Computed values

1T-HfSe$_{2}$, 2D slab, 4-layer; DFT-PBE; E$_{vac}$ − E$_{VBM}$ 5.46 eV
SnSi$_{3}$ (P$\bar{4}$m2), Ga at the Sn position (Ga$_{\mathrm{Sn}}$), site fraction 1/8; DFT (LDA) (remark: doubtful: it includes the strain energy of another functional's geometry); ΔE$_{sub}$ -0.05 eV
Pt2ZnAg (P4/mmm); DFT (r2SCAN); average DOS within approximately ±0.4 eV of the Fermi level 0.406 states/eV per atom
alpha-SnO (P4/nmm), 2D slab, 2-layer; PBE+D3; cleaving energy 0.44 J/m2